DFT results

We ran DFT-PBE on trigonal SiNb$_2$N$_3$ (No. 164) and found that its volume is 9.8 Å³ per atom.
We ran DFT-PBEsol on rhombohedral BTO (-4.5% uniaxial strain along [0001]) (remark: doubtful) and found that its shortest distance from O to its first shell of neighbours is 1.906 Å and its longest distance from O to its first shell of neighbours is 1.906 Å.
When trigonal Sn$_7$Si (No. 156) (+0.75% biaxial strain in the (10-10) plane) is calculated with PET-OMAD-S (machine-learned potential), the volume is 33.0 Å³ per atom.
When monoclinic ZrGeSi$_2$O$_8$ (No. 5) (-4.5% biaxial strain in the (100) plane, other dimensions held) is calculated with DFT-PBEsol (remark: doubtful), the hole mass (harmonic mean over directions) is 3.105 m_e.
We ran DFT-PBEsol on orthorhombic PdPtSi$_2$ (No. 31) (-1% uniaxial strain along [100]) and found that its density of states within about 0.2 eV of the Fermi level is 0.232 states/eV per atom, its energy relative to the unstrained cell is 0.534 meV/atom and its uniaxial stress, positive in tension is -1.256 GPa.
When orthorhombic Al$_5$Ni$_3$CoRu (No. 38) (+1.5% uniaxial strain along [010]) is calculated with DFT-PBE, the longest distance from Ni to its first shell of neighbours is 2.953 Å and the mean transverse strain is -0.369 %.
We ran r2SCAN+D3(BJ)-ATM on a 2D slab of sodium hexachloroniobate (-3% biaxial strain in its plane) and found that its calculated band gap is 2.58 eV.
When hexagonal MoW$_5$N$_6$ (No. 187) (+1% biaxial strain in the (0001) plane) is calculated with DFT-PBE, the lattice constant a is 2.899 Å, the lattice constant c is 17.30 Å, the density is 14.49 g/cm³, the mean distance to the nearest neighbour is 2.196 Å, the shortest distance from Mo to its first shell of neighbours is 2.247 Å and the longest distance from Mo to its first shell of neighbours is 2.247 Å.